Computed values

According to r²SCAN, BaLa2ZnS5 (I4/mcm) has a shear modulus G of 35 GPa and a Young's modulus (Y) of 88 GPa. According to r²SCAN, intermetallic Sc2VPd9 (No. 123) has a K0 of 167 GPa. According to r²SCAN+rVV10, against HSE06's band edges, N in an interstitial position (N_i) in cinnabar (mercury sulfide) has a defect donor level below the conduction band edge of 1.56 eV, a defect acceptor level above the valence band edge of 1.37 eV and an ionisation energy of the defect's deepest level with respect to the closer band edge of 0.84 eV. At the r²SCAN level, intermetallic ScAgSn2 (No. 123) shows a total magnetic moment per atom of 0.00 Bohr magnetons per atom.